DFT results

| formula | symmetry | system | method | remark | result |
|---|---|---|---|---|---|
| PdIn2 | - | slab cut parallel to the (111) plane, approx. thickness 7 Å, Zn instead of the outermost In | HSE06 | - | theoretical band gap 0.0 eV |
| IrRhZnAl | F-43m | - | optPBE-vdW | - | density of states within about 0.4 eV of the Fermi level 0.312 states/eV per atom |
| Ag2GeSbS4 | Pmn21 | (1 1 0) slab, slab thickness = 10.3 Å | r²SCAN | - | mean distance to the nearest neighbour 2.345 Å; distance between the film's outermost nuclei 10.32 Å; shortest distance between two atoms 2.186 Å |
| hexagonal-diamond Ge | P63/mmc | Cu substituting for Ge, 1 in 48 | r²SCAN | - | theoretical gap between filled and empty levels 0.000 eV |
| SnGe3 | R3m | neutral Sn interstitial, 32-atom cell, Ge-rich | HSE06 | doubtful: it includes the strain energy of another functional's geometry | formation energy 2.9 eV |
| Hf2Rh6C | Fm-3m | - | PET-OMAD-S (machine-learned potential) | - | shear modulus (Hill average) 98.96 GPa; Young's modulus (Hill average) 259.0 GPa; elastic constant C11 328.9 GPa; elastic constant C12 173.9 GPa; elastic constant C44 116.5 GPa; Poisson's ratio (Hill average) 0.309 |
| VZnGa2 | I-4m2 | (1 0 0) slab, slab thickness = 3.6 Å | GGA-PBEsol | - | mean distance to the nearest neighbour 2.555 Å; distance between the film's outermost nuclei 2.259 Å; shortest distance between two atoms 2.484 Å |
| Co2Pd2Ni3 | R3m | - | r²SCAN | - | magnetic moment 1.0 μB per atom |
| Ni2CuAl2 | R3m | (11-20) slab, slab thickness = 9.3 Å | LDA | doubtful: it includes the strain energy of another functional's geometry | surface energy 1.9 J/m² |
| Ru2Si | Pnma | Co substitutional on Ru (site 2 of 2), 1/16 substitution | r²SCAN | - | density of states within about 0.4 eV of the Fermi level 0.756 states/eV per atom |
| PtTe5 | P2/m | (1 0 0) slab, slab thickness = 20.4 Å | HISS | - | work function 5.3 eV |
| Hf3Pt4Si4 | C2/m | Sb substitutional on Si (next to 3 Hf and 6 Pt), 1/12 substitution | HSE06 | - | density of states within about 0.4 eV of the Fermi level 0.238 states/eV per atom |
| Hf4CN3 | C2/m | neutral vacancy on the N sublattice (site 1 of 4), calculated in a cell of 48 atoms | GGA-PBEsol | - | density of states within about 0.4 eV of the Fermi level 0.272 states/eV per atom |
| Ga3Al2P4Sb | Cm | - | HSE06 | doubtful: the result may owe much to the strain of another method's geometry | theoretical band gap 0.4 eV |
| TaRhCu2Ni2 | Imm2 | - | GGA-PBEsol | - | volume 12 Å³ per atom |
| TiHg2Cd | P4/mmm | neutral Cd vacancy, 32-atom cell | SOGGA | - | density of states within about 0.4 eV of the Fermi level 0.852 states/eV per atom; spin polarisation near the Fermi level 0.01 %; net spin moment of the cell 8.411 μB; largest spin moment on one atom 0.825 μB |
| CuBiS2 | Fdd2 | (100) surface, 7.6 Å film | MACE-MPA-0+D3(BJ) (machine-learned potential) | - | surface energy 0.5 J/m² |
| Mo3B2 | P4/mbm | Cu substituting for Mo (12-fold site), 1 in 18 | r²SCAN | - | lattice constant a 5.986 Å; lattice constant c 3.146 Å; mean distance from the doped site to its 12 nearest neighbours 2.605 Å; change in volume per atom -1.152 % |
| Ca2AuGa | P4/mmm | neutral Au on the Ca site, calculated in a cell of 32 atoms | SCAN+rVV10 | - | density of states within about 0.4 eV of the Fermi level 0.494 states/eV per atom |
| Ba2InO3F | P4/nmm | (1 0 0) slab, slab thickness = 4.2 Å | GGA-PBEsol | - | ionization energy 4.4 eV |
| Cs3GaP2 | P21/c | Cd substituting for Ga (site 1 of 2), 1 in 8 | revTPSS | - | theoretical widest gap near the Fermi level 1.048 eV; theoretical gap between filled and empty levels 0.000 eV |
| GaAl2Sb3 | Cc | - | PET-OMat-S (machine-learned potential) | - | volume 30 Å³ per atom |
| ScSe2 | P-1 | two-dimensional (2D) nanosheet, 1L | SCAN+rVV10 | - | ionization energy 6.4 eV |
| Fe3Sn4 | C2/m | neutral Sn self-interstitial, calculated in a cell of 28 atoms | r²SCAN | - | density of states within about 0.4 eV of the Fermi level 0.484 states/eV per atom; spin polarisation near the Fermi level -2.86 %; net spin moment of the cell 1.355 μB; largest spin moment on one atom 2.492 μB |
| TaPdNiTe3 | P21/m | - | rVV10 | - | formation energy -0.3 eV per atom |
| La3SeO3 | R-3 | neutral vacancy on the Se sublattice, 28-atom supercell, referenced to the pure elements | r²SCAN | - | formation energy 5.0 eV |
| V12AuSi3 | Pmmm | Fe substitutional on vanadium (site 4 of 5), 1/24 substitution | r²SCAN | - | density of states within about 0.4 eV of the Fermi level 1.059 states/eV per atom |
| HfTa2Si2 | P4/mbm | neutral Si on the Hf site, 40-atom supercell, referenced to the pure elements | r2SCAN+SOC | - | formation energy 3.3 eV |
| WRuGe2 | Fm-3m | - | HSE06 | - | theoretical band gap 0.0 eV |
| In5NP4 | R3m | - | GGA-PBEsol | - | formation energy -0.1 eV per atom |
| Mg3ScPt12 | P4/mmm | neutral Mg on the Pt site (site 3 of 5), calculated in a cell of 32 atoms | r²SCAN | - | density of states within about 0.4 eV of the Fermi level 0.671 states/eV per atom |
| LiBaInCl6 | P312 | (11-20) surface, 13.1 Å film | HSE06 | - | electron affinity 3.7 eV |